We ran r2SCAN on Ga on Ti's site in TiSi2 [Fddd] (with a the shortest axis and c the longest) and found that its relaxation volume in a 192-site supercell is 3.3 Å³, its distance from the point-defect atom to the closest silicon atom is 2.63 Å and its Q_Bader(Ga), defect atom is 0.25 e.

We ran DD-r²SCAN on C on N's site next to interstitial H in wurtzite AlN [P63mc] (in its lowest form at each charge) (remark: the pair may not be bound; not checked against measurements) and found that its defect relaxation volume in charge state -2 at E_F = E_VBM is 8.8 Å³, its charge-state -2 relaxation volume, Fermi level pinned to the conduction band edge is -5.3 Å³, its change in formation energy per unit tensile biaxial strain in the (001) plane for charge state -2 with the Fermi level at the valence band maximum is -347 meV/%, its dE_f/dε for uniaxial stress ∥ [100] (ε > 0 in tension, q = -2, E_F = E_VBM, min. over orientations) is -125 meV/% and its max ∂E_form/∂ε for [100] uniaxial stress, tension positive, maximum taken over orientations, charge state q = -2, ε_F = VBM is -121 meV/%.

When phosphorus replacing oxygen in corundum (Al2O3) (minimum-energy configuration at every charge state) is calculated with HSE06 (remark: not checked against measurements), the relaxation volume ΔV_rel of the 0 charge state is 16.5 Å³.

When cobalt replacing silicon in orthorhombic Ni2 Si1 [Pnma, orthorhombic] is calculated with r2SCAN, the relaxation volume in a 192-site supercell is 0.7 Å³, the distance from the point-defect atom to the closest nickel atom is 2.36 Å, the off-centre displacement of the Co defect atom from its site is 0.19 Å, the Q_Bader(Co), defect atom is 0.27 e and the local magnetic moment of the Co defect atom, positive when parallel to the cell's total moment is 1.97 μ_B.

When magnesium replacing silicon in β-Si3N4 (minimum-energy configuration at every charge state) is calculated with HSE06 (remark: not checked against measurements), the relaxation volume ΔV_rel of the 0 charge state is 10.4 Å³.

When nitrogen in an interstitial position in baddeleyite (ZrO2) (minimum-energy configuration at every charge state) is calculated with HSE06 (remark: not checked against measurements), the defect relaxation volume in charge state +2 at E_F = E_VBM is 5.2 Å³ and the charge-state +2 relaxation volume, Fermi level pinned to the conduction band edge is 4.1 Å³.

When N on P's site next to interstitial H in zinc-blende InP [F-43m] (in its lowest form at each charge) is calculated with DD-r²SCAN, the relaxation volume ΔV_rel of the 0 charge state is -6.5 Å³, the formation energy sensitivity to equibiaxial tensile strain in the (001) plane for the defect with charge 0, ∂E_form/∂ε is 26 meV/%, the lowest slope of formation energy vs. tensile strain among defect orientations, uniaxial stress along [110], charge 0 is -23 meV/% and the strain derivative of the defect formation energy for uniaxial stress along [110] (tensile strain positive), charge state 0, maximum over defect orientations is 49 meV/%.

When lithium in an interstitial position in orthorhombic Hf1 O2 [Pca2_1, orthorhombic] (at the lowest point of the migration energy curve) is calculated with PBEsol (remark: not checked against measurements), the defect relaxation volume in charge state +1 at E_F = E_VBM is 4.4 Å³ and the charge-state +1 relaxation volume, Fermi level pinned to the conduction band edge is 6.2 Å³.